First-principles data

When the Ta_Hf-H_i associate in ferroelectric orthorhombic HfO2 (charge -1, spin 1/2, about C1 symmetry, nucleus: Hf with 7 O at 2.04 to 2.25 Å, 3.4 Å from the atom with the most spin) is calculated with PBEsol on HSE06 geometries (remark: hardly checked against measurements for such a metal; the electron may be partly the host's own; the isotropic part lacks core polarization), the isotropic hyperfine coupling constant of ¹⁷⁷Hf is 21.0 MHz and the ¹⁷⁷Hf dipolar HFC A_dip (A∥ = A_iso + 2A_dip) is -0.56 MHz. When Ta on Hf's site next to Y on Zr's site in HfZrO4 (Pc) (polar orthorhombic phase, Hf and Zr in alternate (001) planes, charge +1, spin 1/2, about C1 symmetry, nucleus: Hf with 7 O at 2.09 to 2.26 Å, 2.11 Å from the atom with the most spin) is calculated with PBEsol on HSE06 geometries (remark: a lower, rearranged state exists; the isotropic part lacks core polarization), the isotropic hyperfine coupling constant of ¹⁷⁷Hf is -14.2 MHz and the ¹⁷⁷Hf dipolar HFC A_dip (A∥ = A_iso + 2A_dip) is -0.39 MHz.